DFT results

HSE predicts that a silicon vacancy close to the Si(001)/Si4O5N2 interface (Si side of interface 1, 3.4 Å in, site bound to 4 Si) (remark: one site in one model) has a net spin moment (charge state -2) of 0.00 μB and a shortest distance across the vacancy, Si-Si (charge state -2) of 2.63 Å.